With r2SCAN meta-GGA, we obtain for YPbSnGe (space group Cmcm) a magnetic moment of 0.00 μB per atom.
Calculations on Tl11CuPa4F32 (space group Cm) with PBE0 yield a magnetic moment of 0.00 μB per atom.